First-principles data

cubic indium sesquioxide, substitutional N on the O site adjacent to an In vacancy (N_O–V_In), Q = 0, S = 1, In site, CN 6, avg. d(In–O) = 2.19 Å, ~C1; HSE06 (remark: such values missed their lab check; not corrected for spin contamination); D_SS 33186 MHz; magnitude of the zero-field splitting parameter E (spin-spin contribution only) 358 MHz
C in Fd-3m, Mg on C's site next to O on C's site, charge +2, spin 1, about C3v symmetry; HSE06 (remark: such values missed their lab check; not corrected for spin contamination); D_SS 2294 MHz; magnitude of the zero-field splitting parameter E (spin-spin contribution only) 0.00 MHz
zinc-blende boron nitride, substitutional Si on the B site adjacent to a N vacancy (Si_B–V_N), defect charge 0, total spin 1, approximate point group C3v; PBEsol on HSE06 geometries (remark: such values missed their lab check; not corrected for spin contamination); D_SS 2733 MHz; magnitude of the zero-field splitting parameter E (spin-spin contribution only) 0.00 MHz
zinc-blende GaP in F-43m, Te on P's site next to a vacancy of Ga, charge +1, spin 3/2, about C3v symmetry; DD-PBE0 on HSE06 geometries (remark: such values missed their lab check; the ground state is unsure; not corrected for spin contamination); D_SS 331 MHz; magnitude of the zero-field splitting parameter E (spin-spin contribution only) 0.00 MHz
sapphire (aluminium oxide), substitutional C on the O site adjacent to substitutional Mg on the Al site (C_O–Mg_Al), Q = -1, S = 1, ~C1; HSE06 (remark: such values missed their lab check; not corrected for spin contamination; values under 150 MHz may be the supercell's); D_SS 21901 MHz; magnitude of the zero-field splitting parameter E (spin-spin contribution only) 133 MHz
4H-silicon carbide, substitutional Mg on the Si site adjacent to substitutional P on the C site (Mg_Si–P_C), 4H polytype, q = +1, S = 1, C(k)–Si(k) pair, ≈Cs point group; r2SCAN on HSE06 geometries (remark: such values missed their lab check; not corrected for spin contamination; D's sign means little); D_SS -2057 MHz; magnitude of the zero-field splitting parameter E (spin-spin contribution only) 619 MHz
magnesia, substitutional N on the O site adjacent to substitutional Na on the Mg site (N_O–Na_Mg), charge state 0, spin S = 1, roughly C2v local symmetry; HSE06 (remark: such values missed their lab check; not corrected for spin contamination; values under 150 MHz may be the supercell's); D_SS 40533 MHz; magnitude of the zero-field splitting parameter E (spin-spin contribution only) 50 MHz